Relaxed structures from a DFT study of these cases:
- tricarbonyl(2,3-dimethylbutadiene)ruthenium adsorbed on hydroxylated rutile SnO2(110), with 4.7 terminal OH and 4.7 bridging OH per nm²
- the reaction O-H* + Ru(dmbd)(CO)3 → O-Ru(CO)3(dmbd·H)* (Ru(dmbd)(CO)3 = tricarbonyl(2,3-dimethylbutadiene)ruthenium) on hydroxylated rutile SnO2(110), with 4.7 terminal OH and 4.7 bridging OH per nm²
- the reaction Ru(dmbd)(CO)3 → Ru(dmbd)(CO)2* + CO (Ru(dmbd)(CO)3 = tricarbonyl(2,3-dimethylbutadiene)ruthenium) on hydroxylated rutile SnO2(110), with 4.7 terminal OH and 4.7 bridging OH per nm²

They can include metastable forms and reference structures, such as a clean host or a free molecule. Learned potentials proposed many of the starting structures, and made any amorphous part.

A slab (C9H34O111RuSn48), relaxed in r2SCAN+rVV10 with the first 90 atoms held:
203
Lattice="11.7086 0 0 4.0184 10.9974 0 0 0 37.5" pbc="T T F"
H 0.828 0.143 6.003
H 3.453 1.976 6.006
H 6.062 3.806 6
H 8.692 5.643 6.003
H 11.317 7.475 6.007
H 13.927 9.304 6.001
O 2.922 1.295 6.444
O 5.537 3.125 6.444
O 8.164 4.962 6.444
O 10.786 6.794 6.445
O 13.402 8.622 6.445
O 4.319 10.459 6.444
H 6.565 1.755 6.693
H 9.187 3.588 6.692
H 11.807 5.422 6.694
H 2.718 7.256 6.695
H 5.341 9.089 6.694
H 7.963 10.921 6.693
O 7.095 1.01 7.107
O 9.716 2.843 7.107
O 12.337 4.676 7.109
O 3.249 6.51 7.108
O 5.871 8.343 7.108
O 8.492 10.176 7.108
O 9.669 0.12 8.24
O 12.29 1.953 8.241
O 3.202 3.786 8.242
O 5.824 5.618 8.24
O 8.445 7.452 8.241
O 11.066 9.284 8.242
Sn 2.659 1.777 8.392
Sn 5.279 3.61 8.392
Sn 7.901 5.443 8.391
Sn 10.522 7.275 8.392
Sn 13.143 9.109 8.392
Sn 4.056 10.942 8.392
Sn 8.5 1.793 8.464
Sn 11.122 3.626 8.466
Sn 2.034 5.459 8.466
Sn 4.655 7.292 8.465
Sn 7.277 9.125 8.466
Sn 9.898 10.958 8.466
O 4.719 1.633 8.638
O 7.339 3.466 8.635
O 9.961 5.299 8.638
O 12.582 7.132 8.638
O 3.494 8.965 8.635
O 6.116 10.798 8.637
O 7.262 0.776 9.745
O 9.883 2.609 9.745
O 12.504 4.442 9.746
O 3.417 6.274 9.746
O 6.038 8.107 9.745
O 8.659 9.94 9.746
O 11.658 0.071 10.449
O 5.192 3.738 10.449
O 7.813 5.57 10.449
O 2.571 1.904 10.45
O 10.434 7.403 10.45
O 13.056 9.236 10.45
Sn 1.314 0.911 11.747
O 5.114 1.058 11.712
Sn 3.936 2.744 11.747
O 7.735 2.891 11.712
Sn 6.556 4.577 11.747
O 10.356 4.724 11.713
Sn 9.178 6.41 11.747
O 12.977 6.557 11.713
Sn 11.799 8.243 11.747
O 3.89 8.39 11.713
Sn 14.42 10.076 11.748
O 6.511 10.223 11.714
Sn 7.173 0.904 11.802
Sn 9.794 2.737 11.802
Sn 12.415 4.57 11.802
Sn 3.328 6.403 11.802
Sn 5.949 8.236 11.802
Sn 8.57 10.069 11.802
O 9.226 0.759 11.857
O 11.847 2.592 11.857
O 2.76 4.425 11.858
O 5.381 6.258 11.858
O 8.002 8.091 11.858
O 10.623 9.924 11.857
O 2.657 1.782 13.054
O 5.278 3.615 13.054
O 7.899 5.448 13.054
O 10.52 7.28 13.054
O 13.141 9.114 13.054
O 4.054 10.947 13.054
O 7.122 0.976 13.848
O 9.744 2.809 13.848
O 12.365 4.642 13.847
O 3.278 6.475 13.848
O 5.9 8.309 13.848
O 8.52 10.141 13.849
O 9.642 0.165 15.045
O 12.263 1.997 15.044
O 3.175 3.83 15.044
O 5.797 5.664 15.043
O 8.418 7.497 15.045
O 11.039 9.329 15.045
Sn 11.694 0.02 15.101
Sn 2.607 1.852 15.098
Sn 5.228 3.686 15.098
Sn 7.85 5.519 15.099
Sn 10.471 7.352 15.101
Sn 13.092 9.184 15.1
Sn 5.844 0.013 15.155
O 4.666 1.699 15.191
Sn 8.466 1.846 15.155
O 7.288 3.532 15.19
Sn 11.087 3.679 15.154
O 9.909 5.365 15.191
Sn 13.708 5.511 15.153
O 12.53 7.197 15.19
Sn 4.622 7.345 15.154
O 3.443 9.031 15.19
Sn 7.242 9.177 15.157
O 6.063 10.863 15.191
O 3.366 6.35 16.45
O 7.21 0.851 16.453
O 9.832 2.684 16.453
O 12.453 4.515 16.452
O 5.987 8.181 16.455
O 8.607 10.015 16.454
O 11.607 0.146 17.158
O 2.518 1.975 17.155
O 5.141 3.813 17.151
O 7.764 5.646 17.157
O 10.382 7.479 17.158
O 13.005 9.31 17.157
O 5.064 1.117 18.269
O 7.687 2.953 18.267
O 10.307 4.786 18.27
O 12.923 6.619 18.259
O 3.842 8.453 18.265
O 6.461 10.282 18.27
Sn 1.281 0.958 18.437
Sn 3.901 2.791 18.428
Sn 6.526 4.626 18.431
Sn 9.147 6.459 18.439
Sn 11.767 8.293 18.438
Sn 14.387 10.125 18.438
Sn 7.124 0.977 18.51
Sn 9.747 2.809 18.51
Sn 12.367 4.641 18.509
Sn 3.273 6.478 18.503
Sn 5.899 8.305 18.516
Sn 8.521 10.139 18.512
O 9.201 0.802 18.662
O 11.824 2.634 18.662
O 2.736 4.466 18.657
O 5.352 6.297 18.669
O 7.976 8.131 18.665
O 10.598 9.967 18.665
O 2.687 1.743 19.793
O 5.313 3.564 19.77
O 7.929 5.408 19.795
O 10.551 7.243 19.797
O 13.17 9.081 19.794
O 4.084 10.908 19.797
H 3.217 0.999 20.208
H 5.835 2.827 20.204
H 8.454 4.663 20.213
H 11.084 6.501 20.212
H 13.704 8.341 20.215
H 4.613 10.164 20.215
O 3.004 6.964 20.447
O 6.868 1.454 20.465
O 9.49 3.286 20.461
O 12.12 5.134 20.458
O 5.647 8.792 20.465
O 8.26 10.618 20.464
H 6.36 0.757 20.904
H 8.978 2.59 20.898
H 11.605 4.454 20.914
H 2.428 6.322 20.888
H 5.128 8.116 20.925
H 7.721 9.94 20.897
H 3.384 4.552 21.424
H 5.027 5.651 21.485
C 3.297 3.983 22.341
H 2.354 3.457 22.445
C 5.574 5.439 22.397
H 4.603 1.22 22.556
H 6.445 6.067 22.552
H 7.434 2.936 22.674
C 4.462 3.323 22.864
C 5.664 4.092 22.888
C 4.384 1.916 23.375
C 6.95 3.553 23.439
O 14.201 7.721 23.41
H 3.374 1.691 23.72
H 7.631 4.367 23.69
C 3.092 6.777 23.662
Ru 4.089 5.184 24.012
H 5.081 1.711 24.185
H 6.812 2.932 24.322
C 2.917 4.382 25.288
C 5.266 5.849 25.365
O 2.21 3.869 26.03
O 6.002 6.234 26.154

A slab (C9H34O111RuSn48), relaxed in r2SCAN+rVV10 with the first 90 atoms held:
203
Lattice="11.7086 0 0 4.0184 10.9974 0 0 0 37.5" pbc="T T F"
H 0.828 0.143 6.003
H 3.453 1.976 6.006
H 6.062 3.806 6
H 8.692 5.643 6.003
H 11.317 7.475 6.007
H 13.927 9.304 6.001
O 2.922 1.295 6.444
O 5.537 3.125 6.444
O 8.164 4.962 6.444
O 10.786 6.794 6.445
O 13.402 8.622 6.445
O 4.319 10.459 6.444
H 6.565 1.755 6.693
H 9.187 3.588 6.692
H 11.807 5.422 6.694
H 2.718 7.256 6.695
H 5.341 9.089 6.694
H 7.963 10.921 6.693
O 7.095 1.01 7.107
O 9.716 2.843 7.107
O 12.337 4.676 7.109
O 3.249 6.51 7.108
O 5.871 8.343 7.108
O 8.492 10.176 7.108
O 9.669 0.12 8.24
O 12.29 1.953 8.241
O 3.202 3.786 8.242
O 5.824 5.618 8.24
O 8.445 7.452 8.241
O 11.066 9.284 8.242
Sn 2.659 1.777 8.392
Sn 5.279 3.61 8.392
Sn 7.901 5.443 8.391
Sn 10.522 7.275 8.392
Sn 13.143 9.109 8.392
Sn 4.056 10.942 8.392
Sn 8.5 1.793 8.464
Sn 11.122 3.626 8.466
Sn 2.034 5.459 8.466
Sn 4.655 7.292 8.465
Sn 7.277 9.125 8.466
Sn 9.898 10.958 8.466
O 4.719 1.633 8.638
O 7.339 3.466 8.635
O 9.961 5.299 8.638
O 12.582 7.132 8.638
O 3.494 8.965 8.635
O 6.116 10.798 8.637
O 7.262 0.776 9.745
O 9.883 2.609 9.745
O 12.504 4.442 9.746
O 3.417 6.274 9.746
O 6.038 8.107 9.745
O 8.659 9.94 9.746
O 11.658 0.071 10.449
O 5.192 3.738 10.449
O 7.813 5.57 10.449
O 2.571 1.904 10.45
O 10.434 7.403 10.45
O 13.056 9.236 10.45
Sn 1.314 0.911 11.747
O 5.114 1.058 11.712
Sn 3.936 2.744 11.747
O 7.735 2.891 11.712
Sn 6.556 4.577 11.747
O 10.356 4.724 11.713
Sn 9.178 6.41 11.747
O 12.977 6.557 11.713
Sn 11.799 8.243 11.747
O 3.89 8.39 11.713
Sn 14.42 10.076 11.748
O 6.511 10.223 11.714
Sn 7.173 0.904 11.802
Sn 9.794 2.737 11.802
Sn 12.415 4.57 11.802
Sn 3.328 6.403 11.802
Sn 5.949 8.236 11.802
Sn 8.57 10.069 11.802
O 9.226 0.759 11.857
O 11.847 2.592 11.857
O 2.76 4.425 11.858
O 5.381 6.258 11.858
O 8.002 8.091 11.858
O 10.623 9.924 11.857
O 2.657 1.782 13.054
O 5.278 3.615 13.054
O 7.899 5.448 13.054
O 10.52 7.28 13.054
O 13.141 9.114 13.054
O 4.054 10.947 13.054
O 7.124 0.976 13.849
O 8.521 10.14 13.848
O 9.747 2.809 13.853
O 12.366 4.639 13.852
O 3.279 6.474 13.851
O 5.896 8.305 13.85
O 9.642 0.165 15.049
Sn 5.847 0.015 15.15
Sn 11.695 0.018 15.099
Sn 8.469 1.846 15.149
Sn 2.608 1.852 15.097
O 12.261 1.997 15.058
Sn 5.231 3.685 15.101
O 3.179 3.83 15.059
Sn 7.85 5.516 15.101
O 5.798 5.663 15.055
Sn 10.471 7.35 15.096
O 8.416 7.494 15.055
Sn 7.239 9.175 15.148
Sn 13.093 9.184 15.098
O 11.039 9.331 15.052
O 4.669 1.699 15.195
O 7.288 3.529 15.202
Sn 11.086 3.679 15.162
O 9.908 5.363 15.195
Sn 13.709 5.512 15.155
O 12.53 7.199 15.199
Sn 4.621 7.344 15.159
O 3.443 9.03 15.199
O 6.063 10.862 15.197
O 8.603 10.021 16.445
O 7.212 0.862 16.46
O 9.816 2.686 16.468
O 12.455 4.516 16.456
O 3.368 6.347 16.46
O 5.987 8.185 16.461
O 11.601 0.145 17.163
O 2.527 1.966 17.157
O 5.158 3.803 17.17
O 7.764 5.626 17.169
O 10.381 7.476 17.153
O 13.004 9.324 17.158
O 5.073 1.125 18.282
O 10.304 4.789 18.254
O 12.93 6.619 18.263
O 3.842 8.45 18.28
O 6.466 10.287 18.29
Sn 1.28 0.959 18.437
Sn 3.896 2.796 18.429
O 7.678 2.936 18.39
Sn 9.148 6.46 18.437
Sn 11.768 8.285 18.424
Sn 14.391 10.119 18.441
Sn 7.132 0.956 18.51
Sn 9.756 2.814 18.523
Sn 6.523 4.629 18.457
Sn 12.366 4.644 18.51
Sn 3.278 6.474 18.516
Sn 5.902 8.305 18.518
Sn 8.519 10.134 18.485
O 10.594 9.954 18.643
O 9.197 0.802 18.722
O 11.83 2.633 18.65
O 2.733 4.467 18.666
O 5.355 6.297 18.679
O 7.981 8.135 18.667
O 2.679 1.756 19.799
O 5.28 3.591 19.82
O 7.926 5.428 19.81
O 10.555 7.244 19.797
O 13.167 9.067 19.783
O 4.085 10.908 19.805
H 3.199 1.022 20.226
H 11.09 6.491 20.198
H 13.689 8.324 20.211
H 4.613 10.164 20.222
H 5.769 2.853 20.257
H 8.452 4.713 20.261
O 8.329 10.658 20.448
O 6.651 1.202 20.522
O 9.62 3.362 20.467
O 12.09 5.129 20.457
O 3.005 6.951 20.47
O 5.653 8.784 20.467
H 5.869 0.612 20.609
H 11.498 4.469 20.853
H 2.47 6.27 20.904
H 5.151 8.088 20.914
H 9.384 2.629 21.049
H 7.918 9.96 20.976
H 9.185 0.664 21.193
H 10.724 9.869 21.593
H 3.39 8.971 22.112
C 9.204 0.631 22.299
H 12.104 7.398 22.279
H 10 1.299 22.642
C 11.041 10.038 22.638
Ru 7.154 1.2 22.696
C 7.478 3.12 22.713
C 13.465 10.225 22.718
H 3.882 10.545 22.754
O 7.67 4.24 22.853
C 12.376 9.429 22.864
C 14.872 9.734 22.869
C 5.249 1.29 23.067
C 12.445 7.969 23.155
H 10.276 9.578 23.27
O 4.153 1.254 23.389
H 13.449 7.628 23.407
H 15.042 9.261 23.84
H 11.766 7.695 23.967
C 7.597 1.026 24.475
O 7.892 0.887 25.573

A slab (C9H34O111RuSn48), relaxed in r2SCAN+rVV10 with the first 90 atoms held:
203
Lattice="11.7086 0 0 4.0184 10.9974 0 0 0 37.5" pbc="T T F"
H 0.828 0.143 6.003
H 3.453 1.976 6.006
H 6.062 3.806 6
H 8.692 5.643 6.003
H 11.317 7.475 6.007
H 13.927 9.304 6.001
O 2.922 1.295 6.444
O 5.537 3.125 6.444
O 8.164 4.962 6.444
O 10.786 6.794 6.445
O 13.402 8.622 6.445
O 4.319 10.459 6.444
H 6.565 1.755 6.693
H 9.187 3.588 6.692
H 11.807 5.422 6.694
H 2.718 7.256 6.695
H 5.341 9.089 6.694
H 7.963 10.921 6.693
O 7.095 1.01 7.107
O 9.716 2.843 7.107
O 12.337 4.676 7.109
O 3.249 6.51 7.108
O 5.871 8.343 7.108
O 8.492 10.176 7.108
O 9.669 0.12 8.24
O 12.29 1.953 8.241
O 3.202 3.786 8.242
O 5.824 5.618 8.24
O 8.445 7.452 8.241
O 11.066 9.284 8.242
Sn 2.659 1.777 8.392
Sn 5.279 3.61 8.392
Sn 7.901 5.443 8.391
Sn 10.522 7.275 8.392
Sn 13.143 9.109 8.392
Sn 4.056 10.942 8.392
Sn 8.5 1.793 8.464
Sn 11.122 3.626 8.466
Sn 2.034 5.459 8.466
Sn 4.655 7.292 8.465
Sn 7.277 9.125 8.466
Sn 9.898 10.958 8.466
O 4.719 1.633 8.638
O 7.339 3.466 8.635
O 9.961 5.299 8.638
O 12.582 7.132 8.638
O 3.494 8.965 8.635
O 6.116 10.798 8.637
O 7.262 0.776 9.745
O 9.883 2.609 9.745
O 12.504 4.442 9.746
O 3.417 6.274 9.746
O 6.038 8.107 9.745
O 8.659 9.94 9.746
O 11.658 0.071 10.449
O 5.192 3.738 10.449
O 7.813 5.57 10.449
O 2.571 1.904 10.45
O 10.434 7.403 10.45
O 13.056 9.236 10.45
Sn 1.314 0.911 11.747
O 5.114 1.058 11.712
Sn 3.936 2.744 11.747
O 7.735 2.891 11.712
Sn 6.556 4.577 11.747
O 10.356 4.724 11.713
Sn 9.178 6.41 11.747
O 12.977 6.557 11.713
Sn 11.799 8.243 11.747
O 3.89 8.39 11.713
Sn 14.42 10.076 11.748
O 6.511 10.223 11.714
Sn 7.173 0.904 11.802
Sn 9.794 2.737 11.802
Sn 12.415 4.57 11.802
Sn 3.328 6.403 11.802
Sn 5.949 8.236 11.802
Sn 8.57 10.069 11.802
O 9.226 0.759 11.857
O 11.847 2.592 11.857
O 2.76 4.425 11.858
O 5.381 6.258 11.858
O 8.002 8.091 11.858
O 10.623 9.924 11.857
O 2.657 1.782 13.054
O 5.278 3.615 13.054
O 7.899 5.448 13.054
O 10.52 7.28 13.054
O 13.141 9.114 13.054
O 4.054 10.947 13.054
O 7.122 0.976 13.848
O 9.744 2.809 13.848
O 12.365 4.642 13.847
O 3.278 6.475 13.848
O 5.899 8.308 13.848
O 8.52 10.14 13.849
O 9.642 0.165 15.045
O 12.263 1.997 15.044
O 3.175 3.83 15.043
O 5.798 5.664 15.043
O 8.418 7.496 15.045
O 11.039 9.329 15.045
Sn 11.695 0.019 15.101
Sn 2.607 1.852 15.098
Sn 5.228 3.686 15.098
Sn 7.85 5.519 15.099
Sn 10.471 7.351 15.101
Sn 13.092 9.184 15.101
Sn 5.844 0.013 15.155
O 4.666 1.699 15.191
Sn 8.466 1.846 15.155
O 7.288 3.532 15.19
Sn 11.087 3.679 15.155
O 9.909 5.365 15.191
Sn 13.708 5.511 15.153
O 12.53 7.197 15.19
Sn 4.622 7.345 15.154
O 3.443 9.03 15.19
Sn 7.242 9.177 15.157
O 6.063 10.863 15.191
O 3.366 6.349 16.45
O 7.21 0.851 16.453
O 9.832 2.684 16.453
O 12.453 4.515 16.452
O 5.987 8.18 16.456
O 8.608 10.015 16.454
O 11.606 0.146 17.158
O 2.518 1.975 17.155
O 5.141 3.813 17.15
O 7.764 5.646 17.156
O 10.383 7.479 17.158
O 13.005 9.31 17.157
O 5.064 1.117 18.267
O 7.687 2.952 18.268
O 10.307 4.786 18.268
O 12.924 6.618 18.26
O 3.842 8.453 18.265
O 6.461 10.282 18.27
Sn 1.281 0.958 18.438
Sn 3.901 2.79 18.428
Sn 6.526 4.626 18.43
Sn 9.147 6.459 18.438
Sn 11.767 8.293 18.439
Sn 14.387 10.125 18.439
Sn 7.124 0.976 18.51
Sn 9.747 2.809 18.51
Sn 12.367 4.641 18.51
Sn 3.274 6.477 18.503
Sn 5.899 8.305 18.516
Sn 8.521 10.139 18.512
O 9.201 0.802 18.663
O 11.824 2.633 18.663
O 2.736 4.466 18.658
O 5.352 6.296 18.669
O 7.977 8.131 18.665
O 10.598 9.966 18.665
O 2.687 1.744 19.794
O 5.313 3.563 19.769
O 7.93 5.408 19.794
O 10.552 7.242 19.797
O 13.17 9.08 19.795
O 4.085 10.908 19.797
H 3.217 0.999 20.208
H 5.835 2.825 20.203
H 8.455 4.663 20.212
H 11.084 6.498 20.211
H 13.705 8.34 20.215
H 4.613 10.164 20.215
O 3.009 6.967 20.447
O 6.863 1.451 20.465
O 9.491 3.289 20.461
O 12.116 5.131 20.458
O 5.647 8.793 20.465
O 8.26 10.619 20.464
H 6.347 0.756 20.899
H 8.982 2.595 20.903
H 11.594 4.452 20.909
H 2.443 6.322 20.896
H 5.124 8.12 20.924
H 7.722 9.941 20.898
H 3.445 4.595 21.43
H 5.123 5.635 21.48
C 3.337 4.037 22.352
C 5.665 5.411 22.391
H 2.376 3.546 22.461
H 6.558 6.008 22.537
H 4.556 1.23 22.586
H 7.421 2.824 22.692
C 4.479 3.339 22.877
C 5.707 4.065 22.892
C 4.354 1.94 23.398
C 6.974 3.483 23.445
O 14.437 7.845 23.402
H 3.336 1.749 23.74
H 7.693 4.27 23.67
C 3.264 6.864 23.655
Ru 4.177 5.222 24.011
H 5.041 1.72 24.213
H 6.816 2.89 24.345
C 2.969 4.484 25.292
C 5.383 5.839 25.361
O 2.238 4.011 26.038
O 6.137 6.191 26.149

A slab (C9H34O111RuSn48), relaxed in r2SCAN+rVV10 with the first 90 atoms held:
203
Lattice="11.7086 0 0 4.0184 10.9974 0 0 0 37.5" pbc="T T F"
H 0.828 0.143 6.003
H 3.453 1.976 6.006
H 6.062 3.806 6
H 8.692 5.643 6.003
H 11.317 7.475 6.007
H 13.927 9.304 6.001
O 2.922 1.295 6.444
O 5.537 3.125 6.444
O 8.164 4.962 6.444
O 10.786 6.794 6.445
O 13.402 8.622 6.445
O 4.319 10.459 6.444
H 6.565 1.755 6.693
H 9.187 3.588 6.692
H 11.807 5.422 6.694
H 2.718 7.256 6.695
H 5.341 9.089 6.694
H 7.963 10.921 6.693
O 7.095 1.01 7.107
O 9.716 2.843 7.107
O 12.337 4.676 7.109
O 3.249 6.51 7.108
O 5.871 8.343 7.108
O 8.492 10.176 7.108
O 9.669 0.12 8.24
O 12.29 1.953 8.241
O 3.202 3.786 8.242
O 5.824 5.618 8.24
O 8.445 7.452 8.241
O 11.066 9.284 8.242
Sn 2.659 1.777 8.392
Sn 5.279 3.61 8.392
Sn 7.901 5.443 8.391
Sn 10.522 7.275 8.392
Sn 13.143 9.109 8.392
Sn 4.056 10.942 8.392
Sn 8.5 1.793 8.464
Sn 11.122 3.626 8.466
Sn 2.034 5.459 8.466
Sn 4.655 7.292 8.465
Sn 7.277 9.125 8.466
Sn 9.898 10.958 8.466
O 4.719 1.633 8.638
O 7.339 3.466 8.635
O 9.961 5.299 8.638
O 12.582 7.132 8.638
O 3.494 8.965 8.635
O 6.116 10.798 8.637
O 7.262 0.776 9.745
O 9.883 2.609 9.745
O 12.504 4.442 9.746
O 3.417 6.274 9.746
O 6.038 8.107 9.745
O 8.659 9.94 9.746
O 11.658 0.071 10.449
O 5.192 3.738 10.449
O 7.813 5.57 10.449
O 2.571 1.904 10.45
O 10.434 7.403 10.45
O 13.056 9.236 10.45
Sn 1.314 0.911 11.747
O 5.114 1.058 11.712
Sn 3.936 2.744 11.747
O 7.735 2.891 11.712
Sn 6.556 4.577 11.747
O 10.356 4.724 11.713
Sn 9.178 6.41 11.747
O 12.977 6.557 11.713
Sn 11.799 8.243 11.747
O 3.89 8.39 11.713
Sn 14.42 10.076 11.748
O 6.511 10.223 11.714
Sn 7.173 0.904 11.802
Sn 9.794 2.737 11.802
Sn 12.415 4.57 11.802
Sn 3.328 6.403 11.802
Sn 5.949 8.236 11.802
Sn 8.57 10.069 11.802
O 9.226 0.759 11.857
O 11.847 2.592 11.857
O 2.76 4.425 11.858
O 5.381 6.258 11.858
O 8.002 8.091 11.858
O 10.623 9.924 11.857
O 2.657 1.782 13.054
O 5.278 3.615 13.054
O 7.899 5.448 13.054
O 10.52 7.28 13.054
O 13.141 9.114 13.054
O 4.054 10.947 13.054
O 7.127 0.98 13.852
O 9.748 2.807 13.858
O 12.368 4.637 13.856
O 3.279 6.471 13.856
O 5.896 8.303 13.853
O 8.519 10.139 13.85
Sn 5.85 0.014 15.135
Sn 11.694 0.017 15.096
O 9.639 0.163 15.065
Sn 2.61 1.85 15.096
O 12.264 1.996 15.076
Sn 5.231 3.683 15.101
O 3.18 3.828 15.072
Sn 7.852 5.516 15.097
O 5.797 5.66 15.071
Sn 10.474 7.35 15.098
O 8.418 7.498 15.069
Sn 7.238 9.176 15.147
Sn 13.093 9.18 15.1
O 11.04 9.331 15.058
O 4.671 1.697 15.211
Sn 8.468 1.846 15.154
O 7.288 3.528 15.211
Sn 11.087 3.679 15.164
O 9.91 5.365 15.205
Sn 13.709 5.51 15.159
O 12.531 7.197 15.207
Sn 4.619 7.341 15.158
O 3.441 9.028 15.209
O 6.064 10.862 15.205
O 7.195 0.86 16.47
O 9.813 2.686 16.474
O 12.457 4.514 16.466
O 3.367 6.348 16.469
O 5.984 8.19 16.461
O 8.607 10.042 16.451
O 11.602 0.138 17.164
O 2.551 1.953 17.171
O 5.161 3.782 17.186
O 7.773 5.62 17.166
O 10.387 7.489 17.166
O 12.996 9.317 17.175
O 10.307 4.785 18.264
O 12.932 6.617 18.286
O 3.846 8.449 18.301
O 6.471 10.29 18.298
Sn 1.276 0.959 18.426
O 5.086 1.121 18.449
O 7.662 2.924 18.393
Sn 6.529 4.634 18.449
Sn 9.154 6.455 18.434
Sn 14.391 10.115 18.442
Sn 7.141 0.943 18.512
Sn 3.896 2.799 18.451
Sn 9.749 2.811 18.522
Sn 12.365 4.641 18.517
Sn 3.282 6.47 18.521
Sn 5.903 8.302 18.509
Sn 11.772 8.281 18.452
Sn 8.522 10.12 18.476
O 7.979 8.124 18.646
O 9.203 0.794 18.717
O 11.827 2.628 18.663
O 2.732 4.463 18.681
O 5.359 6.3 18.678
O 10.593 9.958 18.711
O 2.661 1.761 19.821
O 5.261 3.648 19.839
O 7.931 5.423 19.808
O 10.55 7.237 19.81
O 13.18 9.071 19.824
O 4.099 10.9 19.8
H 8.461 4.699 20.244
H 11.08 6.488 20.22
H 13.713 8.313 20.219
H 4.632 10.163 20.216
H 3.162 1.033 20.255
H 5.743 2.99 20.37
O 9.575 3.334 20.469
O 12.082 5.103 20.471
O 3.012 6.949 20.475
O 5.706 8.796 20.473
O 8.224 10.446 20.488
O 7.053 1.34 20.647
H 7.608 9.777 20.836
H 11.48 4.445 20.853
H 2.477 6.267 20.905
H 5.22 8.105 20.945
H 9.143 2.63 20.975
H 9.453 10.531 21.179
C 7.004 0.658 21.739
H 10.662 1.504 21.846
H 13.908 10.855 21.807
O 10.269 10.623 21.854
C 10.092 0.753 22.378
H 12.764 9.615 22.793
O 7.873 4.209 22.976
C 7.992 3.073 23.114
Ru 8.097 1.196 23.388
C 10.239 0.716 23.787
H 11.432 2.49 23.822
C 12.507 10.016 23.765
H 11.77 9.441 24.311
C 6.553 1.204 24.467
C 11.187 1.652 24.474
C 13.418 10.8 24.518
H 0.413 1.127 24.697
O 5.604 1.162 25.115
H 10.798 2.044 25.413
C 13.443 10.724 26.015
H 14.261 10.069 26.332
H 12.515 10.292 26.39
H 9.574 0.694 26.491
